formula & space group & functional & volume [Å³ per atom] \\
\hline
BaMgSb2 & P4/nmm & r2SCAN+rVV10 & 32.1 \\
Y$_{12}$Ni$_6$Te & Im-3 & r2SCAN meta-GGA & 24.6 \\